[r2SCAN on HSE06 geometries] α-Al2O3 (R-3c), vanadium (V, which isn't a vacancy) on Al's site, charge -1, spin 3/2, about C3 symmetry, nucleus: V with 6 O at 2.03 to 2.08 Å, part of the defect and with the most spin (remark: not checked against measurements): quadrupole coupling constant e²qQ/h for ⁵¹V = -0.62 MHz
[hybrid DFT (HSE06)] diamond (carbon), substitutional vanadium impurity, charge 0, spin 1/2, about D2d symmetry, nucleus: V with 12 C at 1.81 to 2.58 Å, part of the defect and with the most spin (remark: not checked against measurements): quadrupole coupling constant e²qQ/h for ⁵¹V = -6.25 MHz, η_EFG = 0.00